Computed values

At the r2SCAN+rVV10 level, BaTiO$_3$ (defect pyrochlore) (stress-free, space group Cc) (remark: not checked against measurements; the defect-pyrochlore cell is probably only metastable; the defect-pyrochlore cell's phonons weren't tested) shows an avg. bond distance for Ba of 2.627 angstrom, a Ba effective coordination number of 6, an avg. bond distance for Ti of 1.975 angstrom and a Ti effective coordination number of 6.